Relaxed structures from a DFT study of atomic Cl adsorbed on Si-terminated NbSi2(10-12) precovered with 9.1 Cl per nm²

They can include metastable forms and reference structures, such as a clean host or a free molecule. Learned potentials proposed many of the starting structures, and made any amorphous part.

A slab (Cl15Nb27Si60), relaxed in rev-vdW-DF2 with the first 45 atoms held:
102
Lattice="14.3393 0 0 -4.658 10.7008 0 0 0 22.5" pbc="T T F"
Si 10.837 1.617 6
Si 6.56 2.243 6.037
Si -0.275 5.184 6
Si 9.787 5.81 6.037
Si 2.952 8.751 6
Si -1.325 9.377 6.037
Si 13.782 0.504 6.487
Si 2.67 4.071 6.487
Si 5.897 7.638 6.487
Nb 8.364 0.541 6.881
Si 4.105 1.081 6.863
Nb 11.592 4.108 6.881
Si 7.332 4.648 6.863
Nb 0.479 7.674 6.881
Si 10.559 8.215 6.863
Nb 0.284 2.986 7.313
Nb 3.511 6.553 7.313
Nb 6.738 10.12 7.313
Nb 1.702 0.082 7.744
Nb 4.929 3.648 7.744
Nb 8.156 7.215 7.744
Si 9.119 3.031 7.763
Si -1.993 6.598 7.763
Si 1.234 10.165 7.763
Si 12.238 1.901 8.138
Si 1.126 5.468 8.138
Si 4.353 9.035 8.138
Si 6.803 2.023 8.588
Si 2.526 2.649 8.626
Si 10.03 5.59 8.588
Si 5.753 6.216 8.626
Si -1.082 9.157 8.588
Si 8.981 9.783 8.626
Si 9.748 0.911 9.076
Si -1.364 4.478 9.076
Si 1.863 8.045 9.076
Nb 4.331 0.947 9.47
Si 0.071 1.487 9.451
Nb 7.558 4.514 9.47
Si 3.298 5.054 9.451
Nb 10.785 8.081 9.47
Si 6.525 8.621 9.451
Nb 10.589 3.393 9.901
Nb -0.523 6.96 9.901
Nb 2.704 10.526 9.901
Nb 12.006 0.487 10.303
Si 5.104 3.462 10.325
Nb 0.877 4.065 10.344
Si 8.329 7.025 10.335
Nb 4.141 7.636 10.309
Si -2.762 10.579 10.356
Si 8.217 2.26 10.731
Si 11.474 5.856 10.695
Si 0.346 9.415 10.676
Si 2.772 2.4 11.234
Si 9.151 9.526 11.222
Si 4.933 10.222 11.173
Si 12.814 3.05 11.28
Si 5.92 5.998 11.292
Si 1.721 6.629 11.287
Si 8.981 4.918 11.603
Si -2.168 8.457 11.678
Si 5.709 1.408 11.767
Nb 0.294 1.38 11.979
Nb 3.507 4.928 12.003
Nb 6.745 8.534 11.965
Si 10.387 1.925 12.079
Si -0.687 5.428 12.084
Si 2.6 8.973 12.076
Nb 6.632 3.776 12.43
Nb 9.85 7.307 12.437
Nb 3.351 0.162 12.562
Nb 11.147 4.444 12.824
Nb 0.071 8.069 12.815
Si 11.978 0.3 12.938
Si 4.431 7.57 12.923
Nb 8.067 0.837 12.973
Si 1.245 3.779 12.977
Si -3.716 9.887 13.095
Si 7.416 6.325 13.236
Si 4.273 2.939 13.324
Si 1.111 10.308 13.338
Si 8.881 3.373 13.612
Si -2.028 6.641 13.654
Si 5.204 9.779 13.799
Si 13.545 1.629 14.222
Si 3.068 6.01 14.241
Cl 3.183 1.711 14.735
Cl 9.756 8.648 14.688
Cl -1.203 9.346 14.701
Cl 12.202 3.216 14.854
Cl 5.875 3.425 14.893
Cl 9.676 4.994 14.945
Cl 1.413 7.303 14.881
Cl 0.878 4.161 15.053
Cl 6.59 0.142 15.196
Cl 9.091 1.923 15.229
Cl 6.915 6.564 15.265
Cl -1.867 6.471 15.753
Cl 5.493 9.527 15.864
Cl -0.335 0.939 16.123
Cl 3.78 5.728 16.16

A slab (Cl15Nb27Si60), relaxed in rev-vdW-DF2 with the first 45 atoms held:
102
Lattice="14.3393 0 0 -4.658 10.7008 0 0 0 22.5" pbc="T T F"
Si 10.837 1.617 6
Si 6.56 2.243 6.037
Si -0.275 5.184 6
Si 9.787 5.81 6.037
Si 2.952 8.751 6
Si -1.325 9.377 6.037
Si 13.782 0.504 6.487
Si 2.67 4.071 6.487
Si 5.897 7.638 6.487
Nb 8.364 0.541 6.881
Si 4.105 1.081 6.863
Nb 11.592 4.108 6.881
Si 7.332 4.648 6.863
Nb 0.479 7.674 6.881
Si 10.559 8.215 6.863
Nb 0.284 2.986 7.313
Nb 3.511 6.553 7.313
Nb 6.738 10.12 7.313
Nb 1.702 0.082 7.744
Nb 4.929 3.648 7.744
Nb 8.156 7.215 7.744
Si 9.119 3.031 7.763
Si -1.993 6.598 7.763
Si 1.234 10.165 7.763
Si 12.238 1.901 8.138
Si 1.126 5.468 8.138
Si 4.353 9.035 8.138
Si 6.803 2.023 8.588
Si 2.526 2.649 8.626
Si 10.03 5.59 8.588
Si 5.753 6.216 8.626
Si -1.082 9.157 8.588
Si 8.981 9.783 8.626
Si 9.748 0.911 9.076
Si -1.364 4.478 9.076
Si 1.863 8.045 9.076
Nb 4.331 0.947 9.47
Si 0.071 1.487 9.451
Nb 7.558 4.514 9.47
Si 3.298 5.054 9.451
Nb 10.785 8.081 9.47
Si 6.525 8.621 9.451
Nb 10.589 3.393 9.901
Nb -0.523 6.96 9.901
Nb 2.704 10.526 9.901
Nb 12.014 0.466 10.292
Si 5.086 3.451 10.33
Nb 0.9 4.063 10.305
Si 8.316 7.014 10.322
Nb 4.119 7.65 10.344
Si -2.802 10.581 10.313
Si 8.205 2.285 10.721
Si 11.442 5.849 10.679
Si 0.311 9.438 10.678
Si 2.74 2.434 11.192
Si 5.871 5.993 11.233
Si 1.744 6.656 11.216
Si 9.22 9.571 11.248
Si 12.828 3.116 11.256
Si 4.972 10.278 11.257
Si 5.741 1.33 11.722
Si 8.925 4.891 11.692
Si -2.15 8.518 11.713
Nb 0.326 1.421 11.971
Nb 3.461 4.905 11.977
Nb 6.803 8.558 11.965
Si -0.675 5.408 12.105
Si 2.464 9.031 12.078
Si 10.367 1.922 12.163
Nb 3.357 0.237 12.38
Nb 6.598 3.772 12.424
Nb 9.81 7.293 12.427
Nb 0.108 7.974 12.835
Nb 7.963 0.854 12.905
Si 12.364 0.874 12.855
Si 1.111 3.967 12.901
Nb 11.143 4.516 12.852
Si 4.228 2.755 13.103
Si 7.38 6.34 13.053
Si 4.542 8.565 13.061
Si -3.619 9.959 13.204
Si -2.152 6.778 13.372
Si 0.949 10.273 13.497
Si 8.903 3.159 13.688
Si 1.497 6.075 14.037
Cl 7.42 9.846 14.131
Si -0.232 2.411 14.243
Cl 3.727 6.059 14.277
Cl 3.297 1.588 14.698
Cl 6.639 5.125 14.715
Cl 9.916 6.064 14.72
Cl 12.357 3.551 14.926
Cl 6.395 0.811 15.071
Cl -1.221 7.606 15.109
Cl -3.909 9.469 15.231
Cl 9.409 0.261 15.35
Si 4.422 8.871 15.384
Cl 9.05 3.245 15.811
Cl 1.152 5.408 16.02
Cl 0.348 1.944 16.168
Cl 5.925 8.049 16.533
Cl 2.69 8.569 16.454

A slab (Cl15Nb27Si60), relaxed in rev-vdW-DF2 with the first 45 atoms held:
102
Lattice="14.3393 0 0 -4.658 10.7008 0 0 0 22.5" pbc="T T F"
Si 10.837 1.617 6
Si 6.56 2.243 6.037
Si -0.275 5.184 6
Si 9.787 5.81 6.037
Si 2.952 8.751 6
Si -1.325 9.377 6.037
Si 13.782 0.504 6.487
Si 2.67 4.071 6.487
Si 5.897 7.638 6.487
Nb 8.364 0.541 6.881
Si 4.105 1.081 6.863
Nb 11.592 4.108 6.881
Si 7.332 4.648 6.863
Nb 0.479 7.674 6.881
Si 10.559 8.215 6.863
Nb 0.284 2.986 7.313
Nb 3.511 6.553 7.313
Nb 6.738 10.12 7.313
Nb 1.702 0.082 7.744
Nb 4.929 3.648 7.744
Nb 8.156 7.215 7.744
Si 9.119 3.031 7.763
Si -1.993 6.598 7.763
Si 1.234 10.165 7.763
Si 12.238 1.901 8.138
Si 1.126 5.468 8.138
Si 4.353 9.035 8.138
Si 6.803 2.023 8.588
Si 2.526 2.649 8.626
Si 10.03 5.59 8.588
Si 5.753 6.216 8.626
Si -1.082 9.157 8.588
Si 8.981 9.783 8.626
Si 9.748 0.911 9.076
Si -1.364 4.478 9.076
Si 1.863 8.045 9.076
Nb 4.331 0.947 9.47
Si 0.071 1.487 9.451
Nb 7.558 4.514 9.47
Si 3.298 5.054 9.451
Nb 10.785 8.081 9.47
Si 6.525 8.621 9.451
Nb 10.589 3.393 9.901
Nb -0.523 6.96 9.901
Nb 2.704 10.526 9.901
Nb 12.026 0.503 10.309
Nb 0.894 4.053 10.303
Si 8.331 7.029 10.325
Nb 4.104 7.632 10.344
Si -2.783 10.592 10.335
Si 5.123 3.445 10.356
Si 8.231 2.281 10.676
Si 11.445 5.826 10.731
Si 0.362 9.423 10.695
Si 2.697 2.393 11.222
Si 12.818 3.088 11.173
Si 5.999 5.967 11.234
Si 1.702 6.617 11.28
Si 9.147 9.565 11.292
Si 4.948 10.196 11.287
Si -2.131 8.485 11.603
Si 5.717 1.323 11.678
Si 8.936 4.975 11.767
Nb 0.291 1.4 11.965
Nb 3.521 4.947 11.98
Nb 6.735 8.495 12.003
Si 10.486 1.839 12.076
Si -0.725 5.492 12.079
Si 2.541 8.995 12.084
Nb 3.396 0.174 12.437
Nb 9.859 7.343 12.43
Nb 6.578 3.729 12.562
Nb 7.956 0.935 12.815
Nb 0.035 8.011 12.824
Si 12.316 0.436 12.923
Si 0.866 3.867 12.938
Nb 11.294 4.404 12.973
Si 4.472 7.345 12.978
Si 4.169 2.753 13.095
Si -3.696 9.892 13.236
Si 8.997 3.174 13.338
Si 7.501 6.506 13.324
Si -2.231 6.94 13.612
Si 1.199 10.208 13.654
Si 13.089 2.645 13.799
Si 2.433 5.197 14.223
Si 6.295 9.577 14.242
Cl 3.301 1.514 14.688
Cl 6.682 2.212 14.701
Cl 6.411 5.278 14.735
Cl 9.298 0.169 14.881
Cl 1.09 6.783 14.854
Cl 9.103 6.993 14.893
Cl -1.436 8.561 14.945
Cl 4.106 7.728 15.053
Cl 9.818 3.709 15.196
Cl -2.021 5.49 15.229
Cl -4.198 10.132 15.265
Cl 1.36 10.038 15.753
Cl -0.961 2.393 15.864
Cl 2.893 4.506 16.123
Cl 7.008 9.295 16.16

A slab (Cl15Nb27Si60), relaxed in rev-vdW-DF2 with the first 45 atoms held:
102
Lattice="14.3393 0 0 -4.658 10.7008 0 0 0 22.5" pbc="T T F"
Si 10.837 1.617 6
Si 6.56 2.243 6.037
Si -0.275 5.184 6
Si 9.787 5.81 6.037
Si 2.952 8.751 6
Si -1.325 9.377 6.037
Si 13.782 0.504 6.487
Si 2.67 4.071 6.487
Si 5.897 7.638 6.487
Nb 8.364 0.541 6.881
Si 4.105 1.081 6.863
Nb 11.592 4.108 6.881
Si 7.332 4.648 6.863
Nb 0.479 7.674 6.881
Si 10.559 8.215 6.863
Nb 0.284 2.986 7.313
Nb 3.511 6.553 7.313
Nb 6.738 10.12 7.313
Nb 1.702 0.082 7.744
Nb 4.929 3.648 7.744
Nb 8.156 7.215 7.744
Si 9.119 3.031 7.763
Si -1.993 6.598 7.763
Si 1.234 10.165 7.763
Si 12.238 1.901 8.138
Si 1.126 5.468 8.138
Si 4.353 9.035 8.138
Si 6.803 2.023 8.588
Si 2.526 2.649 8.626
Si 10.03 5.59 8.588
Si 5.753 6.216 8.626
Si -1.082 9.157 8.588
Si 8.981 9.783 8.626
Si 9.748 0.911 9.076
Si -1.364 4.478 9.076
Si 1.863 8.045 9.076
Nb 4.331 0.947 9.47
Si 0.071 1.487 9.451
Nb 7.558 4.514 9.47
Si 3.298 5.054 9.451
Nb 10.785 8.081 9.47
Si 6.525 8.621 9.451
Nb 10.589 3.393 9.901
Nb -0.523 6.96 9.901
Nb 2.704 10.526 9.901
Nb 12.022 0.49 10.309
Nb 0.885 4.052 10.333
Si 8.34 7.014 10.317
Nb 4.124 7.598 10.284
Si -2.781 10.608 10.333
Si 5.108 3.457 10.372
Si 8.224 2.28 10.684
Si 11.44 5.823 10.723
Si 0.31 9.427 10.675
Si 2.688 2.444 11.249
Si 12.793 3.055 11.157
Si 4.974 10.243 11.193
Si 5.997 5.984 11.262
Si 1.705 6.6 11.308
Si 9.191 9.559 11.254
Si -2.139 8.501 11.618
Si 5.71 1.33 11.689
Si 8.963 4.941 11.755
Nb 0.253 1.38 11.946
Nb 6.796 8.532 11.995
Si 10.488 1.825 12.079
Nb 3.587 5.012 12.058
Si -0.757 5.547 12.05
Si 2.422 9.032 12.072
Nb 3.38 0.202 12.432
Nb 9.863 7.33 12.43
Nb 6.608 3.7 12.568
Nb 7.961 0.873 12.812
Nb 0.025 8.019 12.83
Si 4.462 8.236 12.806
Si 12.285 0.37 12.901
Si 0.452 3.746 13.021
Nb 11.309 4.383 12.962
Si 4.161 2.771 13.118
Si -3.695 9.906 13.232
Si 9.015 3.133 13.346
Si 7.555 6.472 13.255
Si -2.233 6.923 13.62
Si 1.103 10.249 13.661
Si 12.869 2.461 13.871
Si 2.023 4.904 14.207
Cl 4.153 6.628 14.199
Si 6.361 9.514 14.28
Cl 3.281 1.502 14.693
Cl 6.674 2.15 14.695
Cl 6.73 5.186 14.771
Cl 1.099 6.786 14.845
Cl 9.231 7.079 14.893
Cl 4.598 10.681 14.917
Cl -1.476 8.53 14.963
Cl 9.816 3.667 15.211
Cl -2.005 5.449 15.217
Cl -4.228 10.171 15.254
Cl 1.323 10.016 15.757
Cl 13.095 2.24 15.944
Cl 2.573 4.333 16.137
Cl 6.911 9.051 16.207

A slab (Cl15Nb27Si60), relaxed in rev-vdW-DF2 with the first 45 atoms held:
102
Lattice="14.3393 0 0 -4.658 10.7008 0 0 0 22.5" pbc="T T F"
Si 10.837 1.617 6
Si 6.56 2.243 6.037
Si -0.275 5.184 6
Si 9.787 5.81 6.037
Si 2.952 8.751 6
Si -1.325 9.377 6.037
Si 13.782 0.504 6.487
Si 2.67 4.071 6.487
Si 5.897 7.638 6.487
Nb 8.364 0.541 6.881
Si 4.105 1.081 6.863
Nb 11.592 4.108 6.881
Si 7.332 4.648 6.863
Nb 0.479 7.674 6.881
Si 10.559 8.215 6.863
Nb 0.284 2.986 7.313
Nb 3.511 6.553 7.313
Nb 6.738 10.12 7.313
Nb 1.702 0.082 7.744
Nb 4.929 3.648 7.744
Nb 8.156 7.215 7.744
Si 9.119 3.031 7.763
Si -1.993 6.598 7.763
Si 1.234 10.165 7.763
Si 12.238 1.901 8.138
Si 1.126 5.468 8.138
Si 4.353 9.035 8.138
Si 6.803 2.023 8.588
Si 2.526 2.649 8.626
Si 10.03 5.59 8.588
Si 5.753 6.216 8.626
Si -1.082 9.157 8.588
Si 8.981 9.783 8.626
Si 9.748 0.911 9.076
Si -1.364 4.478 9.076
Si 1.863 8.045 9.076
Nb 4.331 0.947 9.47
Si 0.071 1.487 9.451
Nb 7.558 4.514 9.47
Si 3.298 5.054 9.451
Nb 10.785 8.081 9.47
Si 6.525 8.621 9.451
Nb 10.589 3.393 9.901
Nb -0.523 6.96 9.901
Nb 2.704 10.526 9.901
Nb 12.006 0.491 10.286
Nb 0.89 4.066 10.305
Si 8.33 7.018 10.315
Nb 4.127 7.59 10.281
Si 5.084 3.44 10.369
Si -2.765 10.627 10.39
Si 8.217 2.282 10.67
Si 11.415 5.834 10.71
Si 0.32 9.425 10.699
Si 12.859 3.108 11.245
Si 6.002 5.975 11.25
Si 1.723 6.649 11.205
Si 9.195 9.571 11.239
Si 4.96 10.21 11.217
Si 2.633 2.417 11.311
Si -2.146 8.506 11.569
Si 5.68 1.296 11.698
Si 8.941 4.958 11.751
Nb 0.25 1.359 12.027
Nb 3.544 5.001 11.99
Si -0.763 5.42 11.996
Nb 6.769 8.511 12.002
Si 10.489 1.829 12.065
Si 2.473 9.021 12.107
Nb 9.849 7.347 12.414
Nb 3.393 0.092 12.637
Nb 6.577 3.694 12.559
Si 12.291 0.256 12.825
Nb 7.961 0.89 12.793
Nb 0.028 7.973 12.81
Si 4.437 8.002 12.833
Nb 11.252 4.4 12.989
Si 4.179 2.775 13.097
Si 1.252 5.029 13.2
Si 8.974 3.144 13.313
Si 7.552 6.485 13.287
Si -3.776 9.886 13.315
Si -2.21 6.848 13.462
Si 1.19 10.197 13.692
Si 12.57 2.311 13.945
Si 0.647 2.976 14.064
Cl 3.935 6.399 14.164
Si 6.21 9.359 14.267
Cl 6.725 2.147 14.703
Cl -1.41 9.048 14.697
Cl 3.452 1.625 14.799
Cl 6.643 5.2 14.752
Cl 0.963 6.614 14.816
Cl 9.289 0.024 14.874
Cl 9.165 7.067 14.87
Cl 9.725 3.807 15.159
Cl -2.096 5.61 15.239
Cl -4.355 10.11 15.339
Cl 1.507 9.894 15.758
Cl 12.21 1.696 15.946
Cl 0.867 3.104 16.134
Cl 6.633 8.743 16.184

A slab (Cl14Nb27Si60), relaxed in rev-vdW-DF2 with the first 45 atoms held:
101
Lattice="14.3393 0 0 -4.658 10.7008 0 0 0 22.5" pbc="T T F"
Si 10.837 1.617 6
Si 6.56 2.243 6.037
Si -0.275 5.184 6
Si 9.787 5.81 6.037
Si 2.952 8.751 6
Si -1.325 9.377 6.037
Si 13.782 0.504 6.487
Si 2.67 4.071 6.487
Si 5.897 7.638 6.487
Nb 8.364 0.541 6.881
Si 4.105 1.081 6.863
Nb 11.592 4.108 6.881
Si 7.332 4.648 6.863
Nb 0.479 7.674 6.881
Si 10.559 8.215 6.863
Nb 0.284 2.986 7.313
Nb 3.511 6.553 7.313
Nb 6.738 10.12 7.313
Nb 1.702 0.082 7.744
Nb 4.929 3.648 7.744
Nb 8.156 7.215 7.744
Si 9.119 3.031 7.763
Si -1.993 6.598 7.763
Si 1.234 10.165 7.763
Si 12.238 1.901 8.138
Si 1.126 5.468 8.138
Si 4.353 9.035 8.138
Si 6.803 2.023 8.588
Si 2.526 2.649 8.626
Si 10.03 5.59 8.588
Si 5.753 6.216 8.626
Si -1.082 9.157 8.588
Si 8.981 9.783 8.626
Si 9.748 0.911 9.076
Si -1.364 4.478 9.076
Si 1.863 8.045 9.076
Nb 4.331 0.947 9.47
Si 0.071 1.487 9.451
Nb 7.558 4.514 9.47
Si 3.298 5.054 9.451
Nb 10.785 8.081 9.47
Si 6.525 8.621 9.451
Nb 10.589 3.393 9.901
Nb -0.523 6.96 9.901
Nb 2.704 10.526 9.901
Nb 12.017 0.459 10.298
Si 5.086 3.452 10.334
Nb 0.899 4.061 10.305
Si 8.319 7.015 10.32
Nb 4.122 7.655 10.338
Si -2.8 10.581 10.314
Si 8.206 2.277 10.731
Si 11.444 5.847 10.679
Si 0.31 9.44 10.678
Si 2.737 2.432 11.194
Si 5.868 5.995 11.232
Si 1.743 6.651 11.208
Si 12.827 3.107 11.264
Si 9.23 9.571 11.251
Si 4.978 10.292 11.265
Si 5.749 1.333 11.72
Si 8.933 4.881 11.688
Si -2.141 8.517 11.711
Nb 0.323 1.414 11.975
Nb 3.46 4.91 11.98
Nb 6.814 8.557 11.96
Si -0.674 5.406 12.104
Si 2.445 8.998 12.055
Si 10.379 1.929 12.168
Nb 3.36 0.237 12.382
Nb 6.598 3.775 12.427
Nb 9.821 7.292 12.419
Nb 0.115 7.98 12.843
Nb 7.978 0.843 12.94
Si 12.36 0.835 12.87
Si 1.109 3.962 12.9
Nb 11.146 4.514 12.856
Si 7.399 6.33 13.031
Si 4.54 8.552 13.018
Si 4.231 2.757 13.103
Si -3.61 9.951 13.215
Si -2.146 6.777 13.373
Si 0.959 10.3 13.503
Si 8.895 3.169 13.696
Si 1.507 6.081 14.015
Si -0.239 2.408 14.244
Cl 3.743 6.147 14.201
Cl 7.438 9.778 14.154
Cl 3.284 1.596 14.693
Cl 6.634 5.192 14.724
Cl 9.932 6.086 14.718
Cl 12.352 3.55 14.929
Cl 9.414 0.346 15.12
Cl 6.373 0.849 15.082
Cl -1.206 7.589 15.115
Cl -3.866 9.492 15.252
Si 4.665 8.839 15.495
Cl 9.017 3.295 15.815
Cl 1.226 5.399 15.999
Cl 0.344 1.954 16.171
Cl 2.693 8.636 16.245
